Calculated properties

ωB97M-V//ωB97X-D3(BJ) run on ionizing collision of an electron with a free InCl2(OH2) molecule producing InCl(OH2) + Cl⁺ + 2e (remark: not checked against measurements) finished: minimum energy thermochemically required for the reaction at 0 K = 15.13 eV
r²SCAN+rVV10 run on zero-bias junction of FE HfO2(001) (Pca2_1) with N-terminated WN(0001) on both sides, 8 cation planes thick, NiAs-type WN strained to fit the film, abrupt single-domain model, polarization counted from cubic fluorite (remark: not checked against measurements; the electrode is strained by up to 6.7%; an electrode reconstructed) finished: zero-field Pz of the mid-film structure (cubic fluorite reference) = 84.9 μC/cm2, displacement field D in the middle of the film = 91.5 μC/cm2, mid-film ε⊥ (vs. bulk clamped to the film's in-plane lattice) = -1.5 %
dielectric-dependent r²SCAN hybrid on r²SCAN geometries run on AlN (P63mc), TSD with Burgers vector 1c, Burgers vector [0001], line along [0001], core structure: double 6 ring, with bonds between like atoms, dipole array with cores 19 Å apart (remark: the same calculation in r2SCAN missed its lab check) finished: excess core energy per unit length over the most stable r2SCAN core structure = 0.287 eV/Å
harmonic transition-state theory on r²SCAN+rVV10//rev-vdW-DF2 run on breakdown of Ir(CH2CHCH2)2(CH2CHCH) already adsorbed on Al/Ir-terminated IrAl(110) into Ir(CH2CHCH2)2* and CH2CHCH* (remark: the same calculation in rev-vdW-DF2 missed its lab check on barriers) finished: log10(k1/s⁻¹), forward step, T = 200 °C = 6.7, log10(k1/s⁻¹), forward step, T = 300 °C = 7.9, log10(k1/s⁻¹), forward step, T = 400 °C = 8.7
HSE06 on r²SCAN+rVV10 geometries run on HfO2 in the tetragonal P42/nmc phase with 9.38% titanium substitution on the cation sublattice, stress-free, one quasi-random Hf29Ti3O64 cell (remark: not checked against measurements; the tetragonal cell is distorted, and is tetragonal only on average) finished: offset of the highest occupied level from that of the polar Pca2_1 phase, aligned at the anions = -0.12 eV, E_CBM − E_CBM(polar Pca21 phase), aligned at the anions = 0.41 eV
r²SCAN ΔSCF on r²SCAN+rVV10 geometries run on bare Mo(110) surface, F atom (in F3Si; bonded to Si, and to Mo of the surface; one of 2 alike) of reacted SiF4 (split into F3Si (on Mo) and F (on Mo)), coverage 0.89 per nm² (remark: not checked against measurements; other products may be lower) finished: F 1s BE shift (after adding the work function of the surface without adsorbates, reference: F attached to Si in SiF4 vapor) = -4.12 eV, initial-state contribution to the F 1s core-level shift relative to F bonded to Si in gas-phase SiF4, with the work function of the adsorbate-free surface added = -0.45 eV, final-state relaxation contribution to the F 1s chemical shift from fluorine bonded to silicon in the free SiF4 molecule, vacuum-referenced by adding the adsorbate-free surface's work function = -3.67 eV
optB88-vdW//rev-vdW-DF2 run on dissociation of adsorbed CH3CH2CH2CH2 into adsorbed CH3CH2CH2CH and H on Rh(211) (remark: the same calculation in rev-vdW-DF2 missed its lab check) finished: activation energy from the adsorbed reactant = 0.34 eV
DFT-r2SCAN run on Al7BN8 (Cm), interstitial O, an ordered alloy (remark: the guest may have taken a host atom's site) finished: shortest O–Al bond length, q = +1 = 1.79 Å, shortest O–Al bond length, q = 0 = 1.80 Å
DD-PBE0 on r²SCAN+rVV10 geometries run on perovskite-type CaTiO3, (001) film clamped to the lattice of SrRuO3, space group Pmn21 (remark: not checked against measurements) finished: theoretical band gap Eg = 4.35 eV
r²SCAN+rVV10 run on (100) facet of HfF4, reaction HfBr4* → Hf vacancy + HfBr4(g) at a top Hf atom (originally bonded to 6 F), 1.52 nm² cell (remark: not checked against measurements; a state may be metastable) finished: ΔE_des of the etch product = 1.97 eV
r²SCAN with spin–orbit coupling + Boltzmann transport with a constant relaxation time run on Ta5As4 (I4/m), r2SCAN structure (remark: the same calculation in r2SCAN missed its lab check on Hall coefficients for a constant mean free path; so anisotropic that a polycrystal's value can lie far from the mean) finished: ordinary RH (B ∥ a, B → 0, 295 K) = 3.41 ×10⁻¹⁰ m³/C, low-field ordinary Hall coefficient RH at 295 K for B ∥ c = -26.6 ×10⁻¹⁰ m³/C, 295 K ordinary Hall coeff. (low field, avg. over directions, − for electrons, + for holes) = -6.58 ×10⁻¹⁰ m³/C
DFT-HSE06 run on one N atom replacing one O atom in amorphous Ga-Zn oxide (Ga:Zn atomic ratio 1:2), at an O site originally bonded to Zn at 1.96 Å, Zn at 1.97 Å, Zn at 1.99 Å, Zn at 2.00 Å, Fermi level at the conduction band minimum, against ½N2 and ½O2 (remark: a learned potential made the glass; not checked against measurements, and a related check on crystals missed; a single hole may be bound too weakly; one site in one model) finished: E_f (q = 0) = 4.77 eV
scalar-relativistic r²SCAN run on neutral V atom interacting with a neutral Xe atom in vacuum, lowest electronic state found, spin-unrestricted finished: N↑ − N↓ at 0.3 Å separation = 1, N↑ − N↓ at 0.35 Å separation = 1, N↑ − N↓ at 0.4 Å separation = 3, N↑ − N↓ at 0.45 Å separation = 3, N↑ − N↓ at 0.5 Å separation = 3, N↑ − N↓ at 0.6 Å separation = 3
HSE06 on r²SCAN geometries run on amorphous In-Ga-Zn oxide (In:Ga:Zn = 2:1:3), O atom (bonded to 2 In and 3 Zn; to 2 In and 2 Zn without the defect; 3.07 Å from the defect) at an O vacancy holding two H (charge 0; as two H on metals; the missing O was bonded to 1 In and 2 Zn; nearest metals Zn at 2.2 Å, In at 2.2 Å, Zn at 2.4 Å, In at 2.9 Å and Zn at 3.2 Å) (remark: such values missed their lab check; a learned potential made the glass; the sign means little, as η is near 1) finished: electric quadrupole coupling constant C_Q of the O-17 nucleus = -2.07 MHz
r²SCAN-D4//ωB97X-D3(BJ) run on gas-phase dissociative electron attachment e⁻ + InMe2(dmp) → InMe(dmp)⁻ + CH3, dmp: 3-dimethylaminopropyl (remark: not checked against measurements) finished: minimum energy thermochemically required for the reaction at 0 K = 1.71 eV
PBEsol ΔSCF on r²SCAN+rVV10 geometries run on bare monoclinic HfO2(-111), surface Hf atom (bonded to 6 O, and to Cl of the adsorbate; 1.3 Å below the adsorbate-free surface's top heavy atom; one of 4 alike) beside reacted SiCl4 (split into Cl3Si (on Hf and O) and Cl (on Hf)), coverage 0.76 per nm² (remark: its lab check passed, but had no case like this; its calibration, in a metal, may not carry over; other products may be lower; less sure for a transition metal in a compound) finished: Hf 4f7/2 XPS peak position on a binding-energy scale zeroed at the adsorbate-free surface's vacuum level and calibrated with one measured line = 21.35 eV
CCSD(T)//PBE0-D3(BJ) run on gas-phase reaction Ti(SiMe3)(NMe2)3 → Ti(NMe2)3 + SiMe3 (remark: not checked against measurements) finished: bond-breaking enthalpy at 298 K = 248.6 kJ mol⁻¹
HSE06 ΔSCF on r²SCAN+rVV10 geometries run on SiO2(101) (α-cristobalite, single SiOH: 4.9 nm⁻²), surface O atom (bonded to Si, and to Ge of the adsorbate; 0.1 Å below the adsorbate-free surface's top heavy atom) beside the adsorbed product of the step Ge-O-H* + Hf(NMe2)4 → Ge-O-Hf(NMe2)3* + HNMe2 (earlier: GeCl4 binds at O-H and loses Cl as HCl, then H2O replaces the grafted group's Cl with OH, releasing HCl (three times)), coverage 0.61 per nm² (remark: its lab check passed, but had no case like this; the product may have lower forms) finished: O 1s XPS peak position on a binding-energy scale zeroed at the adsorbate-free surface's vacuum level and calibrated with one measured line = 537.36 eV, binding energy offset of the oxygen 1s photoemission peak from the substrate's own peak = -0.59 eV
PBE0-D3(BJ)//ωB97X-D3(BJ) run on electron-impact production of O⁺ from gaseous SnO with neutral Sn and 2 free electrons in the final state (remark: not checked against measurements; an atom's spin-orbit lowering may be too small) finished: minimum energy thermochemically required for the reaction at 0 K = 18.97 eV
DFT-PBEsol run on hcp Ru (P63/mmc), substitutional cobalt (remark: this method missed its lab check) finished: defect relaxation volume = -2.9 Å^3, biaxial strain coefficient of the formation energy, (001) plane, tensile strain positive = 88 meV/%, dE_f/dε (uniaxial stress ∥ [100], tensile ε > 0) = 32 meV/%
HSE06 on r²SCAN geometries run on a-InGaZnO4 at a low density of 5.53 g/cm³, In atom (neighbours O at 2.08, 2.13, 2.14, 2.25, 2.27 and 2.36 Å; nearest metal Ga at 2.79 Å; 4.49 Å from the defect) at an O vacancy (charge +1; the missing O was bonded to 2 In and 2 Zn; nearest metals In at 1.9 Å, In at 2.2 Å, Zn at 2.4 Å, Zn at 3.1 Å and Zn at 3.6 Å) (remark: not checked against measurements; a learned potential made the glass; this method's Ga and In couplings were 30 to 70% too small in two measured radicals; the isotropic part lacks core polarization; this form is never the stable one in HSE06) finished: isotropic hyperfine interaction with the indium-115 nucleus = 84.9 MHz, weakest principal hyperfine coupling to the indium-115 nucleus = 84.0 MHz, principal hyperfine parameter Aii of ¹¹⁵In (second largest in magnitude) = 84.4 MHz, ¹¹⁵In hyperfine coupling tensor principal component (largest in magnitude) = 86.3 MHz
DFT-HSE06 run on cubic SrTiO3 (Pm-3m), titanium-site chromium finished: shortest Cr–O bond length, q = -1 = 1.98 Å, magnitude of the Cr displacement from its lattice site for defect charge -1 = 0.00 Å
DFT-PBEsol run on wurtzite Al0.75Sc0.25N with La on 2.08% of the cation sites, stress-free, one quasi-random Al35Sc12LaN48 cell, single domain (remark: not checked against measurements) finished: piezoelectric tensor component e33 = 2.34 C/m², piezoelectric tensor component e31 = -0.72 C/m², piezoelectric tensor component e15 = -0.35 C/m², e31,f piezoelectric coefficient of a substrate-clamped film = -2.02 C/m²
a collision-limit estimate on ωB97M-V//PBE0-D3(BJ) run on gas-phase reaction Ge(CF3)Cl3 → GeCl3 + CF3 (remark: not checked against measurements) finished: upper-limit estimate of log10(k∞ / s⁻¹) at T = 200 °C = -11.7, upper-limit estimate of log10(k∞ / s⁻¹) at T = 300 °C = -6.3, upper-limit estimate of log10(k∞ / s⁻¹) at T = 400 °C = -2.4
DFT-r2SCAN run on Si at the Σ13 (320)[001] STGB in fcc Cu, substituting for Cu 1.7 Å from the boundary plane, one solute atom per 0.69 nm² (remark: this method missed its lab check) finished: E_seg vs. substitutional solute in bulk Cu (E_seg < 0: segregation favored) = -0.03 eV
DFT-HSE06 run on monoclinic ZrO2 (P21/c) finished: dNN(Zr–O) = 2.05 Å, Zr–O stretching force constant for the nearest O atom = 6.0 eV/Å², distance between Zr and its 2nd closest neighboring O atom = 2.07 Å, Zr–O stretching force constant for the 2nd nearest O atom = 5.3 eV/Å², distance between Zr and its 3rd closest O neighbor = 2.15 Å, k_stretch(Zr–O) for the 3rd nearest O = 3.5 eV/Å²
DFT-r2SCAN run on [010]-axis (301) symmetric tilt GB in rutile-structured SnO2 (remark: not checked against measurements) finished: excess energy of the grain boundary per unit area = 0.371 J/m², interfacial excess volume per unit area = 0.17 Å
ωB97M-V without VV10//ωB97X-D3(BJ) run on gaseous IrMe(CO)2, name: dicarbonyl(methyl)iridium finished: μ = 1.78 D
PBE0-D4//rev-vdW-DF2 run on gaseous ZnC10H23NO in the saturated vapor over solid Zn2(C8H18NO)2(Et)2 (C8H18NO has SMILES CC(CC(C)(C)[O-])N(C)C), molecular crystal, space group P-1, 1 formula unit per primitive cell (remark: the same calculation in rev-vdW-DF2 missed its lab check on differences between like compounds; melting and decomposition are ignored; this method overstates metal-organics' vapor pressures, on average over tenfold) finished: molar fraction at a saturation vapour pressure of 1 Torr = 3.5e-05
HSE06 on r²SCAN+rVV10 geometries run on parallel-stacked PtSe2 (top)/SnS2 (bottom) bilayer in the AbC BcA configuration, sites lettered from the bottom, anions in capitals, strained to a common lattice (remark: not checked against measurements) finished: theoretical band gap Eg = 1.08 eV
RPBE//rev-vdW-DF2 run on IrSi (Pnma), (100) face, outer planes as cut: Si/Si/Ir2/Si at depths of 0.0/0.7/1.8/2.8 Å, axes: 5.6 × 3.3 × 6.3 Å (remark: not checked against measurements) finished: surface energy γ (at mid-range chemical potentials) = 2.16 J/m²
ωB97M-V//ωB97X-D3(BJ) run on MoO2 + H channel of gas-phase MoO2H dissociation (remark: not checked against measurements) finished: bond dissociation energy at 0 K = 3.03 eV